The (11-20) face of HfNbCN in R3m, no. 160 (6.3 Å thick film) was studied in DFT (PBE), where its density of states within about 0.2 eV of the Fermi energy equals 0.422 states/eV per atom.

Within DFT (r2SCAN), Ga substituting for Ge in Ta2W3Ge2Si8 in Fmm2 (16.7% Ga) is found to have a density of states within about 0.4 eV of the Fermi energy of 0.240 states/eV per atom.

Within SevenNet-0 (machine-learned potential), a substitutional P impurity at the S site (next to 3 Sn) in ZrSn3S8 in R-3m, no. 166 (site fraction 1/16) is found to have an energy of substitution of 1.1 eV.

Within SevenNet-l3i5 (machine-learned potential), the (1 0 0) face of HgSO4 in Pmn21, no. 31 (6.6 Å thick film) is found to have a surface energy per unit area of 0.2 J m⁻².

Within DFT (r2SCAN), the (0001) face of β-Sn3N4 in P63/m, no. 176 (8.6 Å thick film) (remark: doubtful: it includes the strain energy of another functional's geometry) is found to have a surface energy per unit area of 1.9 J m⁻².

Within PET-OMat-S (machine-learned potential), YLu3Ni4Sb4 in P-43m, no. 215 is found to have a bulk modulus of 91 GPa.

Within DFT (PBEsol), Ag2CdHgAs2S6 in P1, no. 1 is found to have an atomic volume of 21 Å3/atom.

GaAlInH9 in P3m1 was studied in DFT (PBE), where its ρ_calc equals 2.596 g/cm³, its average nearest-neighbor distance equals 1.761 Å, its a equals 5.098 Å, its lattice constant c equals 6.269 Å, its average nearest-neighbor distance around Al (CN = 6) equals 1.744 Å and its average nearest-neighbor distance around In (CN = 6) equals 1.902 Å.

Measurements on bulk Ag2Se (P212121) find a band gap of 0.08 eV (293 K). Within DFT (PBEsol), the (0 1 0) face of Ag2Se in Cmcm, no. 63 (15.5 Å thick film) is found to have a computed minimum direct band gap of 0.615 eV.

A neutral Si monovacancy (site 2 of 4) in ordered Zr0.5Ti0.5Si2 in Amm2, no. 38 (calculated in a cell of 30 atoms) was studied in DFT (PBEsol), where its density of states within about 0.4 eV of the Fermi energy equals 0.295 states/eV per atom.

B substituting for N (next to 3 Hf and 3 Zr) in Hf2Zr2TiN5 in R-3m (20% B) was studied in DFT (PBE), where its density of states within about 0.4 eV of the Fermi energy equals 0.409 states/eV per atom.

The (0 0 1) face of arsenopyrite-type RuSbS (8.6 Å thick film) was studied in DFT (PBEsol), where its surface energy per unit area equals 1.3 J m⁻².

Within hybrid DFT (HSE06), a sheet of BiSbSeTe2 in P2/m (1 layer) is found to have a computed energy band gap of 1.1 eV.

Within DFT (LDA), the (010) surface of Ti2HfCN2 in Immm (8.9 Å film) (remark: doubtful: it includes the strain energy of another functional's geometry) is found to have a surface energy per unit area of 1.7 J m⁻².

Within PET-MAD-S 1.6 (machine-learned potential), α-RbC2N3 is found to have an E_form of -0.2 eV/atom.

BaSrHf2O6 in I-42m, no. 121 was studied in DFT (PBE), where its CBM effective mass equals 0.63 mₑ.